Compound & System & Theory & Remark & Result \\
\hline
hydroxylated α-cristobalite SiO$_{2}$(101) (single silanols, 4.9 OH/nm²) & reaction Zn-O-H* + ZrCl4 → Zn-O-ZrCl3* + HCl (next cycle's ligand exchange; following O-H* + ZnMe2 → O-ZnMe* + CH4 and then O-ZnMe* + H2O → O-Zn(OH)* + CH4; the grafted Zn is bonded to one O and one OH of the surface), slab area 1.63 nm² per cell & HSE06-D3(BJ)//r2SCAN+rVV10 with a ωB97M-V cluster correction & r2SCAN+rVV10 missed its lab check on barriers & activation energy from the adsorbed state 1.41 eV; ΔE‡ relative to separated reactants -0.73 eV; back-reaction barrier from the surface-bound products 0.33 eV; overall barrier for reaction and desorption, taken as the largest uphill energy difference from any earlier to any later state 1.50 eV \\
clean Ge(111) 2×2 surface with Ge adatoms & reaction SbCl3(g) → SbCl2* + Cl* (dissociative adsorption; SbCl2 goes to the Ge rest atom and Cl to the Ge adatom) at an adatom and the nearest rest atom (bare Ge and bare Ge), periodic surface cell, 1.66 nm² & r2SCAN+rVV10 & this method missed its lab check on barriers; no saddle was found; the barrier from the intact adsorbed state is unknown & activation barrier from the start of the path 0.00 eV \\